Computed values

an isolated pair of neutral He and Ir atoms, lowest electronic state found, the interaction energy over the bare nuclei's repulsion by scalar-relativistic r2SCAN (remark: not checked against measurements; lacks spin-orbit coupling, which matters here) -> screening function at r = 0.6 Å 0.0381, screening function at r = 0.7 Å 0.0255, screening function at r = 0.8 Å 0.0171, screening function at r = 0.9 Å 0.0114, screening function at r = 1 Å 0.00737, screening function at r = 1.1 Å 0.00468
an isolated pair of neutral H and Sr atoms, lowest electronic state found, the interaction energy over the bare nuclei's repulsion by scalar-relativistic r2SCAN (remark: not checked against measurements) -> screening function at r = 0.05 Å 0.669, screening function at r = 0.07 Å 0.587, screening function at r = 0.1 Å 0.493, screening function at r = 0.125 Å 0.429, screening function at r = 0.15 Å 0.375, screening function at r = 0.2 Å 0.289
an isolated pair of neutral Nb and Ru atoms, lowest electronic state found, the interaction energy over the bare nuclei's repulsion by scalar-relativistic r2SCAN (remark: not checked against measurements) -> screening function at r = 0.7 Å 0.0236, screening function at r = 0.8 Å 0.0160, screening function at r = 0.9 Å 0.0105, screening function at r = 1 Å 0.00683, screening function at r = 1.1 Å 0.00440, screening function at r = 1.2 Å 0.00278
two-atom system of uncharged Sc and Ga in free space, interaction energy as a fraction of the bare internuclear repulsion, lowest state identified by scalar-relativistic r2SCAN (remark: not checked against measurements) -> screening function at r = 0.2 Å 0.253, screening function at r = 0.25 Å 0.192, screening function at r = 0.3 Å 0.149, screening function at r = 0.35 Å 0.119, screening function at r = 0.4 Å 0.0971, screening function at r = 0.45 Å 0.0789
an isolated pair of neutral K and Mn atoms, lowest electronic state found, the interaction energy over the bare nuclei's repulsion by scalar-relativistic r2SCAN (remark: not checked against measurements) -> screening function at r = 0.2 Å 0.265, screening function at r = 0.25 Å 0.207, screening function at r = 0.3 Å 0.162, screening function at r = 0.35 Å 0.127, screening function at r = 0.4 Å 0.101, screening function at r = 0.45 Å 0.0820
an isolated pair of neutral Zn and Tl atoms, lowest electronic state found, the interaction energy over the bare nuclei's repulsion by scalar-relativistic r2SCAN (remark: not checked against measurements; lacks spin-orbit coupling, which matters here) -> screening function at r = 1.1 Å 0.00407, screening function at r = 1.2 Å 0.00283, screening function at r = 1.3 Å 0.00197, screening function at r = 1.4 Å 0.00137, screening function at r = 1.5 Å 0.000958, screening function at r = 1.6 Å 0.000662
two-atom system of uncharged Na and Ti in free space, interaction energy as a fraction of the bare internuclear repulsion, lowest state identified by scalar-relativistic r2SCAN (remark: not checked against measurements) -> screening function at r = 0.4 Å 0.123, screening function at r = 0.45 Å 0.0988, screening function at r = 0.5 Å 0.0797, screening function at r = 0.6 Å 0.0537
two-atom system of uncharged Ge and Bi in free space, interaction energy as a fraction of the bare internuclear repulsion, lowest state identified by scalar-relativistic r2SCAN (remark: not checked against measurements) -> screening function at r = 0.35 Å 0.0839, screening function at r = 0.4 Å 0.0663, screening function at r = 0.45 Å 0.0528, screening function at r = 0.5 Å 0.0419, screening function at r = 0.6 Å 0.0268, screening function at r = 0.7 Å 0.0180
two-atom system of uncharged Rh and Pb in free space, interaction energy as a fraction of the bare internuclear repulsion, lowest state identified by scalar-relativistic r2SCAN (remark: not checked against measurements; lacks spin-orbit coupling, which matters here) -> screening function at r = 1.1 Å 0.00412, screening function at r = 1.2 Å 0.00293, screening function at r = 1.3 Å 0.00207, screening function at r = 1.4 Å 0.00144, screening function at r = 1.5 Å 0.000968, screening function at r = 1.6 Å 0.000628
two-atom system of uncharged O and Ba in free space, interaction energy as a fraction of the bare internuclear repulsion, lowest state identified by scalar-relativistic r2SCAN (remark: not checked against measurements) -> screening function at r = 0.2 Å 0.250, screening function at r = 0.25 Å 0.192, screening function at r = 0.3 Å 0.152, screening function at r = 0.35 Å 0.124, screening function at r = 0.4 Å 0.101, screening function at r = 0.45 Å 0.0824
two-atom system of uncharged Si and Pt in free space, interaction energy as a fraction of the bare internuclear repulsion, lowest state identified by scalar-relativistic r2SCAN (remark: not checked against measurements) -> screening function at r = 0.6 Å 0.0330, screening function at r = 0.7 Å 0.0227, screening function at r = 0.8 Å 0.0159
two-atom system of uncharged He and Au in free space, interaction energy as a fraction of the bare internuclear repulsion, lowest state identified by scalar-relativistic r2SCAN (remark: not checked against measurements) -> screening function at r = 0.1 Å 0.423, screening function at r = 0.125 Å 0.360, screening function at r = 0.15 Å 0.308, screening function at r = 0.2 Å 0.227, screening function at r = 0.25 Å 0.174, screening function at r = 0.3 Å 0.138
two-atom system of uncharged B and Se in free space, interaction energy as a fraction of the bare internuclear repulsion, lowest state identified by scalar-relativistic r2SCAN (remark: not checked against measurements) -> screening function at r = 0.35 Å 0.145, screening function at r = 0.4 Å 0.119, screening function at r = 0.45 Å 0.0959, screening function at r = 0.5 Å 0.0778, screening function at r = 0.6 Å 0.0526, screening function at r = 0.7 Å 0.0371
system of two uncharged Ca atoms in free space, interaction energy as a fraction of the bare internuclear repulsion, lowest state identified by scalar-relativistic r2SCAN (remark: not checked against measurements) -> screening function at r = 0.2 Å 0.270, screening function at r = 0.25 Å 0.217, screening function at r = 0.3 Å 0.172, screening function at r = 0.35 Å 0.138, screening function at r = 0.4 Å 0.112, screening function at r = 0.45 Å 0.0919
two-atom system of uncharged Ni and Os in free space, interaction energy as a fraction of the bare internuclear repulsion, lowest state identified by scalar-relativistic r2SCAN (remark: not checked against measurements) -> screening function at r = 0.35 Å 0.0862, screening function at r = 0.4 Å 0.0665, screening function at r = 0.45 Å 0.0522, screening function at r = 0.5 Å 0.0417, screening function at r = 0.6 Å 0.0266, screening function at r = 0.7 Å 0.0167
two-atom system of uncharged Li and Ne in free space, interaction energy as a fraction of the bare internuclear repulsion, lowest state identified by scalar-relativistic r2SCAN (remark: not checked against measurements) -> screening function at r = 0.6 Å 0.0993, screening function at r = 0.7 Å 0.0713, screening function at r = 0.8 Å 0.0491, screening function at r = 0.9 Å 0.0331, screening function at r = 1 Å 0.0220, screening function at r = 1.1 Å 0.0145